Computed values

* the reaction CH3CH(CH3)OH* → CH3CH(CH3)O* + H* on Mo(110) precovered with 2.7 CH2CHCH2 per nm², 1.12 nm² cell: optB88-vdW//rev-vdW-DF2 (remark: the same calculation in rev-vdW-DF2 missed its lab check on clean surfaces' barriers; the barrier may be too high, as the path starts above the reactants' lowest state; any barrier to entering the layer is left out) E_TS relative to the gas-phase reactant -0.34 eV
* dissociation of adsorbed CH₃OH to adsorbed CH₂OH and H on Rh(211) with 1.7 preadsorbed acetylacetonate ligands per nm², 1.78 nm² cell, acac: acetylacetonate: rev-vdW-DF2 (remark: this method missed its lab check on clean surfaces' barriers; the barrier may be too high, as the path starts above the reactants' lowest state; any barrier to entering the layer is left out) E_TS relative to the gas-phase reactant -0.32 eV
* dissociation of adsorbed HCOOH into HCOO* and H* on Ru(0001) bearing 1.3 hexafluoroacetylacetonate per nm², 1.59 nm² cell, hfac: hexafluoroacetylacetonate: rev-vdW-DF2 (remark: this method missed its lab check on clean surfaces' barriers; any barrier to entering the layer is left out) E_TS relative to the gas-phase reactant -0.60 eV
* reaction Ir(cod)(Cp)* → Ir(Cp)* + cod* on Ir(111) precovered with 7.4 O per nm², 1.61 nm² cell, cod: 1,5-cyclooctadiene: rev-vdW-DF2 (remark: this method missed its lab check on clean surfaces' barriers; any barrier to entering the layer is left out; DFT didn't follow the whole path) E_TS relative to the gas-phase reactant -0.04 eV